Computed values

Within HSE06, Mn on Hf's site in HfZrO4 (P21) (an ordered alloy, with the pure elements as reservoirs) (remark: a hybrid suits this metal reservoir poorly; not checked against measurements) is found to have a formation energy with the Fermi level at midgap of 5.45 eV, a favored charge state for the Fermi level at the gap center of -2 e, a formation energy in the +2 charge state with the Fermi level at the valence band maximum of 5.48 eV, a formation energy in the +1 charge state with the Fermi level at the valence band maximum of 5.79 eV, a formation energy in the 0 charge state with the Fermi level at the valence band maximum of 6.67 eV and a formation energy in the -1 charge state with the Fermi level at the valence band maximum of 8.47 eV.
polar orthorhombic Hf₀.₅Zr₀.₅O₂ (space group 29) with cation-site Sr at 3.12% and compensating O vacancies on 1.56% of the O sublattice ((001) film at -2% biaxial strain, one quasi-random Zr16Hf15SrO63 cell, uniform polarization reversal with oxygen crossing the cation planes, through Pbcm) was studied in r²SCAN (remark: not checked against measurements), where its ferroelectric switching energy barrier equals 139.2 meV per formula unit, its total energy change on polarization reversal with the dopant configuration frozen equals 0.7 meV per formula unit and its Ps = ΔP/2 along the c axis equals 64.6 μC/cm².